DFT results

arsenic dangling bond with two Ga back-bond neighbors near the interface between Al₂O₃ and As-terminated GaAs(001), 0.7 Å into the GaAs from interface 1, the upper As-terminated (001) face of GaAs against Al2O3, total charge 0, reaction: As-H + H′2 → As-H′ + HH′
functional: r2SCAN
remark: one path at one site in one model; an end point may not be fully relaxed; more than one step, with one saddle converged; not checked against measurements
transition-state energy ETS referenced to the isolated neutral passivated dangling bond and H₂(g): 1.43 eV